{"formula": "beta-Ga2O3 (010) (clean surface)", "case": "Ta atom (in Cl4Ta; bonded to 4 Cl, and to 2 O of the surface) of reacted TaCl5 (split into Cl4Ta (on Ga and O) and Cl (on Ga)), adsorbate coverage of 0.73 per nm²", "xc": "PBEsol ΔSCF on r2SCAN+rVV10 geometries", "remark": "its lab check passed, but had no case like this; the surface is metastable, as it has a lower form; its calibration, in a metal, may not carry over; other products may be lower; less sure, as electrons probably drifted into a level that the hole pulls down; less sure for a transition metal in a compound", "core-level Ta 4f7/2 binding energy (from the vacuum level of the adsorbate-free surface, calibrated to one measured line) [eV]": 31.84}
{"formula": "α-cristobalite SiO2(101) with OSiMe3 and OH coverages of 2.4 and 2.4 nm⁻²", "case": "C atom (in a molecule with no bond to the surface; bonded to 3 H and S) of intact adsorbed MeSO3H, adsorbate coverage of 0.61 per nm²", "xc": "r2SCAN ΔSCF on r2SCAN+rVV10 geometries", "remark": "its lab check passed, but had no case like this; one of several forms of this termination", "core-level C 1s binding energy (from the vacuum level of the adsorbate-free surface, calibrated to one measured line) [eV]": 290.90}
{"formula": "monoclinic HfO2", "sg": "P21/c", "case": "La on Hf's site next to interstitial Cu, net spin 0 μB at charge 0 and 1 μB at charge -1, in a metastable form at charge 0", "xc": "HSE06 hybrid DFT", "remark": "one charge is never the lowest (negative U); the host also self-traps holes; such values missed their lab check", "emission width at 0 K (hole capture at charge -1) [eV]": 0.55}
{"formula": "amorphous Ga-Zn oxide (Ga:Zn = 5:1)", "case": "O atom (neighbours Ga at 1.89 Å (which has 5 O), Ga at 1.91 Å (3 O), Ga at 2.03 Å (5 O), Zn at 2.38 Å (5 O); 2.5 Å from the defect) at an O vacancy with two H 2.3 and 2.4 Å away (charge +1; as H2; the missing O was bonded to 3 Ga; the metals nearest to the vacant site are Ga at 1.7 Å, Ga at 2.6 Å, Ga at 2.8 Å, Ga at 2.9 Å and Ga at 3.4 Å)", "xc": "LAK on r2SCAN geometries", "remark": "not checked against measurements; a learned potential made the glass; this form is never the stable one in HSE06", "isotropic ¹⁷O hyperfine coupling [MHz]": -66.2, "principal ¹⁷O hyperfine value (smallest in size) [MHz]": -56.0, "principal ¹⁷O hyperfine value (middle in size) [MHz]": -56.6, "principal ¹⁷O hyperfine value (largest in size) [MHz]": -86.1}
{"formula": "GaSb (F-43m) with a substitutional tellurium concentration of 1.1×10²¹ cm⁻³ (6.25% of the antimony sublattice)", "case": "periodic dopant array, charge state q = 0, cell fixed to the undoped r2SCAN+rVV10 lattice, no SOC", "xc": "HSE06 on r2SCAN geometries", "remark": "not checked against measurements; the sampled k-points may miss some valleys", "Fermi level above the conduction band edge [eV]": 0.669}
{"formula": "(001) SnF4", "case": "ligand transfer F* + BCl3 → Cl* + BFCl2, which hands Cl to a top Sn atom (originally bonded to 6 F; already with 2 Cl in place of as many F), 1.65 nm² supercell", "xc": "HSE06-D3(BJ)//r2SCAN+rVV10", "remark": "r2SCAN+rVV10 missed its lab check on barriers", "activation barrier (from the adsorbed state) [eV]": 0.72, "transition-state energy (relative to the separated reactants) [eV]": 0.40, "reverse barrier (from the adsorbed products) [eV]": 0.02}
{"formula": "IrSi", "sg": "Pnma", "case": "dissolved Os, rich limits set by the pure elements or spontaneous vacancies, ignoring other compounds", "xc": "r2SCAN meta-GGA", "remark": "this method missed its lab check; this route is in doubt", "equilibrium activation energy of diffusion by Ir vacancies, from its most stable site (Ir-rich) [eV]": 4.84, "equilibrium activation energy of diffusion by Ir vacancies, from its most stable site (Si-rich) [eV]": 3.38}
{"formula": "a-InGaZnO4 surface at a coverage of 6.9 OH/nm²", "case": "band of the symmetric C-H stretch of CH2 bonded to C and O (3 modes per cell) at the reacting site after the step O-H* + Si(OEt)4 → O-Si(OEt)3* + EtOH, 1.2 nm² surface cell", "xc": "DFT (PBEsol)", "remark": "one small patch, and a learned potential made the glass; the product may have lower forms", "mean length of the stretching bonds [Å]": 1.106}
{"formula": "O-modified Cu(111) (9.1 O nm⁻² added to the bare surface)", "case": "recoil ejection of CuO from the surface, single trajectory, E_recoil = 11.09 eV, whole-group kick of CuO (shared ligands counted) outward along the normal, 6 Cu-Cu + 1 Cu-O + 2 O-Cu anchoring bonds, Cu depth 0.75 Å below the highest atom, 0.66 nm² cell at 0 K", "xc": "r2SCAN molecular dynamics", "remark": "may be off, as the trajectory didn't conserve energy well", "largest displacement in the slab (as the CuO comes clear) [Å]": 1.29}
{"formula": "amorphous Nb2O5 with one added Rh atom", "case": "+3 charge state, Fermi level at the middle of the gap, averaged over supercells using the most stable site in each", "xc": "HSE06 on r2SCAN geometries", "remark": "not checked against measurements; a learned potential made the glass", "solution energy (against a free Rh atom) [eV]": -5.68}
{"formula": "RP-structured Sr5Sn4O13", "case": "orthorhombic Cmc2_1, stress-free, axes of the undistorted Ruddlesden-Popper cell, a ≤ b", "xc": "DFT (PBEsol)", "lattice constant a [Å]": 4.054, "lattice constant b [Å]": 4.054, "lattice constant c [Å]": 36.758, "volume per formula unit [Å³]": 302.05}
{"formula": "V2AlC", "sg": "P63/mmc, no. 194", "case": "niobium diffusing by the vacancy mechanism, replacing aluminum, with an aluminum-site vacancy as its partner", "xc": "optB86b-vdW on r2SCAN geometries", "remark": "the same calculation in r2SCAN missed its lab check", "activation energy of diffusion at a fixed vacancy concentration [eV]": 1.06}
{"formula": "Si(110) with a monolayer of hydrogen (one H bound to each top Si)", "case": "reaction Si-H* + AlMe3 → Si-AlMe2* + CH4 (ligand exchange on a hydrogen-ended surface), cell area 1.25 nm²", "xc": "transition-state theory on HSE06-D3(BJ)//r2SCAN+rVV10 with a CCSD(T) cluster correction", "remark": "not checked against measurements", "log10 of the rate constant of crossing the barrier in s⁻¹ (from the adsorbed state, 300 °C)": 0.4, "log10 of the rate constant of crossing the barrier in s⁻¹ (from the adsorbed state, 400 °C)": 2.2}
{"formula": "MgZnSe2", "sg": "P-4m2", "case": "Be on Mg's site, an ordered alloy", "xc": "DD-RSH-CAM", "distance from the Be atom to its nearest neighbour, Se (charge +2) [Å]": 2.17, "displacement of the Be atom from the lattice site (charge +2) [Å]": 0.26}
{"formula": "aqueous-phase hydrolysis of the In-P linkage by H3O⁺ in the In(OH)2(H2O)-PH2 cluster representing InP", "case": "microsolvated by 3 additional H2O, c(etchant) = 1 mol/L, bond hydrolysis", "xc": "ωB97M-V/SMD//B3LYP-D4", "remark": "this method missed its lab check; the metal has fewer neighbors than in many solids, so may react far more easily than its film; the metal may hold too few waters; ωB97M-V's barriers on metals are below measured ones", "continuum solvation part of the Gibbs energy barrier at 25 °C [kJ/mol]": -47.5, "zero-point part of the Gibbs energy barrier at 25 °C [kJ/mol]": -21.5, "thermal enthalpy part of the Gibbs energy barrier at 25 °C [kJ/mol]": 0.8, "entropic (-TΔS) part of the Gibbs energy barrier at 25 °C [kJ/mol]": -3.6}
{"formula": "amorphous InGaZnO_x (In/Ga/Zn molar ratio 1/1/2)", "case": "In atom (neighbours O at 2.11, 2.16 and 2.18 Å; H at 2.05 Å; nearest metal Zn at 2.78 Å; 1.63 Å from the defect) with the most spin in its sphere at an O vacancy holding one H (charge 0; as H on metal; the missing O was bonded to 1 In, 1 Ga and 2 Zn; nearest metals In at 1.6 Å, Zn at 2.3 Å, Zn at 2.4 Å, Ga at 2.4 Å and Ga at 3.5 Å)", "xc": "r2SCAN meta-GGA", "remark": "not checked against measurements; a learned potential made the glass; this method's Ga and In couplings were 30 to 70% too small in two measured radicals; the isotropic part lacks core polarization; this form is never the stable one in HSE06", "isotropic ¹¹⁵In hyperfine coupling [MHz]": 3788, "principal ¹¹⁵In hyperfine value (smallest in size) [MHz]": 3715, "principal ¹¹⁵In hyperfine value (middle in size) [MHz]": 3724, "principal ¹¹⁵In hyperfine value (largest in size) [MHz]": 3926}
{"formula": "TaN", "sg": "P-6m2, no. 187", "case": "(10-10) cleavage through a layer of substitutional Re on Ta sites, WC-type structure, 2.95 Re per nm² or 1 per 4 primitive surface cells, neutral cell, cleaved between planes 1.70 Å apart, N-terminated on one side and Ta-terminated on the other", "xc": "r2SCAN meta-GGA", "remark": "not checked against measurements; r2SCAN probably overstates the clean faces' magnetism", "change in the rigid work of separation per Re atom (from the pure crystal's) [eV]": -2.61, "peak traction (in rigid separation) [GPa]": 52.4, "relative change in the peak traction (from the pure crystal's) [%]": -16.7}
{"formula": "reaction N2H4* → 2 NH2* on Ru(0001) precovered with 1.3 dmbd per nm²", "case": "1.59 nm² cell, dmbd: 2,3-dimethylbutadiene", "xc": "harmonic transition-state theory on RPBE//rev-vdW-DF2", "remark": "any barrier to entering the layer is left out", "log10 of the reaction probability per collision from the gas (300 °C, if the layer doesn't block it)": -3.1}
{"formula": "the aqueous equilibrium [Ba(C6H5O2)(H2O)8]⁺ ⇌ [Ba(C6H4O2)(H2O)6] + 2 H2O + H⁺", "case": "ligand, in any protonation state: catecholate", "xc": "ωB97M-V/C-PCM//B3LYP-D4 with no outer waters and a literature proton hydration energy", "remark": "the same calculation in ωB97M-V/SMD missed its lab check", "pKa at 25 °C": 11.7}
{"formula": "interstitial O near the interface of amorphous HfO2 on amorphous SiO2", "case": "4.0 Å into the amorphous SiO2 from interface 1, bonded to 2 O at charge +2, bonded to 3 Hf at charge -2", "xc": "HSE06 hybrid DFT", "remark": "one site in one model; the defect moves or rebonds away from this site; its depth differs with its charge", "net spin moment (charge state -2) [μB]": 0.00, "length of the O atom's shortest bond, to Hf (charge state -2) [Å]": 1.999, "intrinsic atomic orbital (IAO) charge of the O atom (charge state -2) [e]": -0.75}
{"formula": "α-Al2O3", "case": "(Zn_Al + Zn_Al) complex, charge +1, spin 3/2, about C1 symmetry, nucleus: O with 2 Al at 1.87 to 1.95 Å and 2 Zn at 1.99 to 2.05 Å, with the most spin", "xc": "r2SCAN on HSE06 geometries", "remark": "the ground state is unsure", "quadrupole coupling eQVzz/h of ¹⁷O [MHz]": -7.04, "net spin on the atom (in its Voronoi cell) [electrons]": 0.366}
{"formula": "amorphous InGaZnO_x (In/Ga/Zn molar ratio 1/3/2)", "case": "Ga atom (bonded to 4 O; 3.20 Å from the defect) (the higher in coupling of 2 such) at an O vacancy holding one H (charge +1; as H on metal; the missing O was bonded to 3 Ga; nearest metals Ga at 1.8 Å, Ga at 1.8 Å, Ga at 3.3 Å, Ga at 3.4 Å and Ga at 3.4 Å)", "xc": "LAK on r2SCAN geometries", "remark": "such values missed their lab check; a learned potential made the glass; the sign means little, as η is near 1", "quadrupole coupling C_Q of ⁷¹Ga [MHz]": -17.6}
{"formula": "Si dangling bond (backed by three O) with added F near the interface of SiO2 on Si(001) under 1.5% biaxial tension", "case": "z = 3.6 Å into amorphous SiO2, with z = 0 at interface 2", "xc": "HSE06 hybrid DFT", "remark": "one site in one model; shallow levels aren't counted; a lower structure may be missing", "stable charge across the gap of Si [e]": 0.00}
{"formula": "β-Si3N4", "case": "Ag_i, charge 0, spin 1/2, about C3h symmetry, nucleus: N with 3 Si at 1.75 to 1.77 Å and 1 Ag at 2.53 Å, 2.53 Å from the atom with the most spin, mean of 3 alike", "xc": "HSE06 hybrid DFT", "isotropic ¹⁴N hyperfine coupling a [MHz]": 14.0, "axial ¹⁴N hyperfine coupling b (A∥ = a + 2b) [MHz]": 2.97, "quadrupole coupling eQVzz/h of ¹⁴N [MHz]": -2.08, "field-gradient asymmetry η": 0.01, "net spin on the atom (in its Voronoi cell) [electrons]": 0.062, "net s spin on the atom (in its PAW sphere) [electrons]": 0.005}
{"formula": "zinc-blende GaAs", "sg": "F-43m", "case": "N on As's site next to a vacancy of As, charge +3, Cs symmetry, local vibrational mode: the 3rd highest of 3", "xc": "r2SCAN meta-GGA", "harmonic wavenumber [cm-1]": 405, "harmonic wavenumber (64-site cell, one k-point) [cm-1]": 400, "harmonic wavenumber (¹⁵N in place of ¹⁴N at the defect's N) [cm-1]": 392}
{"formula": "amorphous In-Zn oxide (In:Zn = 1:1)", "case": "O atom (bonded to 1 In and 3 Zn at 1.93 to 2.12 Å), defect-free, quenched sample 6", "xc": "LAK on r2SCAN geometries", "remark": "such values missed their lab check; a learned potential made the glass", "quadrupole coupling C_Q of ¹⁷O [MHz]": -2.48}
{"formula": "aqueous oxidation of the Si-Si bond of Si(NH2)3-SiH3 (a cluster model of silicon-rich nitride) by HO2⁻", "case": "with 3 extra water molecules treated explicitly, 1 mol L⁻¹ etchant, oxidation via a multistep mechanism", "xc": "DLPNO-CCSD(T)/CBS//B3LYP-D4 plus ωB97M-V/SMD solvation", "remark": "this method missed its lab check", "Gibbs energy barrier at 25 °C (largest rise from the reactants or any minimum reached first) [kJ/mol]": 40.3, "log10 of the Eyring rate per bond in s⁻¹ (25 °C, 1 mol/L of etchant)": 5.7}
{"formula": "Zn2SiO4 in the amorphous state", "case": "reaction Si-O + HCl → Si-Cl + H-O of one molecule with one Si-O bond, one representative site: d(Si–O) = 1.63 Å, attacked Si neighbors 4 O, leaving O neighbors 1 Si + 2 Zn, ∠Si–O–X = 122°, 129° from this bond", "xc": "r2SCAN on r2SCAN+rVV10 geometries", "remark": "the same calculation in r2SCAN+rVV10 missed its lab check on reaction energies; a learned potential made the glass; other bonds change too; the search is unsure in glasses with a metal; the molecule falls apart with no barrier", "reaction energy (from the free gas and the empty glass, negative if favourable) [eV]": 1.89}
{"formula": "SnS2", "sg": "P-3m1, no. 164", "case": "decohesion between adjacent (0001) planes, 1T, fracture plane between atomic planes 3.03 Å apart, S termination on both cleaved faces", "xc": "r2SCAN+rVV10", "remark": "on a k-mesh that may miss the band edges", "computed band gap (at a rigid opening of 0.15 Å) [eV]": 1.78, "computed band gap (at a rigid opening of 0.3 Å) [eV]": 1.80, "computed band gap (at a rigid opening of 0.45 Å) [eV]": 1.82, "computed band gap (at a rigid opening of 0.6 Å) [eV]": 1.83, "computed band gap (at a rigid opening of 0.74 Å) [eV]": 1.84, "computed band gap (at a rigid opening of 0.8 Å) [eV]": 1.85}
{"formula": "MgO", "sg": "Fm-3m, no. 225", "case": "(N_O + Li_Mg) complex, Cs-symmetric defect, net charge +3", "xc": "r2SCAN meta-GGA", "mean distance from N to 2 O neighbours (for the defect's N) [Å]": 1.382, "mean distance from Li to 3 O neighbours (for the defect's Li) [Å]": 1.847, "net spin moment [μB]": 1}
{"formula": "thermal ALD of ZrSi2 on Si-terminated ZrSi2(021) (axes c < a < b) from Zr(N(CH3)2)4, then SiH4", "case": "doses: 10 Pa for 2 s then 100 Pa for 10 s, with 5 s purges", "xc": "a mean-field microkinetic model on rev-vdW-DF2 (worse than guessing on published processes)", "remark": "this model missed its lab check; growth from the precursor alone may be false; the model has no sink for the precursor's carbon, so any that stays limits growth; unlimited, CVD-like growth from an endless supply of gas, with solid C favoured; the precursor alone deposits more if its residues can form a compound; not yet steady", "net Si growth per cycle (400 °C) [atoms/nm²]": 1.4, "net Zr growth per cycle (400 °C) [atoms/nm²]": 0.69}
{"formula": "tetragonal (P42/nmc) Hf0.5Zr0.5O2 doped with Sr on 3.12% of the cation sites, with compensating vacancies on 1.56% and uncompensated vacancies on 1.56% of the O sites", "case": "cell and ions relaxed to zero stress, single Zr16Hf15SrO62 SQS cell", "xc": "HSE06 hybrid DFT", "remark": "not checked against measurements; the tetragonal cell is distorted, and is tetragonal only on average", "computed band gap (counting any defect levels) [eV]": 2.29}